First-principles data

PBEsol ΔSCF on r2SCAN geometries run on 4H-carborundum, Al(Si)–Cl(C) center, 4H polytype, charge -2, on the C site with 4 Si at 1.88 to 1.90 Å and the Si site with 4 C at 1.88 to 1.89 Å, atom: Cl with 3 Si at 2.15 to 2.61 Å and 1 Al at 2.23 Å, part of the defect (remark: such values missed their lab check, which had only other elements) finished: Cl 2p core-level binding energy shift relative to substitutional Cl on the C site in charge state +3 = -2.89 eV